First-principles data

We ran PBEsol+DMFT on Fe1 In1 Ir1 Ti1 (space group F-43m) and found that its largest lasting moment of a d shell in the paramagnet is 0.376 μB, its largest instantaneous moment of a d shell is 1.794 μB and its mass enhancement of the quasiparticles is 1.633. When Ge1 Hf4 Ni1 (space group I422) is calculated with PBEsol+DMFT, the largest lasting moment of a d shell in the paramagnet is 0.073 μB, the largest instantaneous moment of a d shell is 1.046 μB and the mass enhancement of the quasiparticles is 1.040. We ran PBEsol+DMFT on K1 Nb1 S2 (space group P6<sub>3</sub>/mmc) and found that its largest lasting moment of a d shell in the paramagnet is 0.000 μB and its largest instantaneous moment of a d shell is 1.658 μB. We ran PBEsol+DMFT on cubic MnZrF<sub>6</sub> (space group Fm-3m) ((001)-plane biaxial strain: -0.5%) and found that its largest lasting moment of a d shell in the paramagnet is 4.913 μB and its largest instantaneous moment of a d shell is 4.922 μB.